We ran r²SCAN on interstitial N in orthorhombic TiSi2 (space group Cmcm, No. 63) (remark: not checked against measurements) and found that its formation energy relative to that of N's most stable site (extreme Ti-rich limit, where a native defect costs no energy) is 0.84 eV, its formation energy relative to that of N's most stable site (extreme Si-rich limit, where a native defect costs no energy) is 1.15 eV and its formation energy relative to that of N's most stable site (chemical potentials midway between their two extremes) is 0.24 eV. We ran PBE0-D3(BJ)/SMD//B3LYP-D4 on the reaction of HF with SiH3(GeH3) in water to give SiH3F and GeH4 (undissociated molecules at 1 mol/L in pure water, no explicit solvent) (remark: checked against only a few measurements; the continuum hydrates HF too weakly) and found that its Gibbs energy of reaction at 25 °C is -81.8 kJ/mol.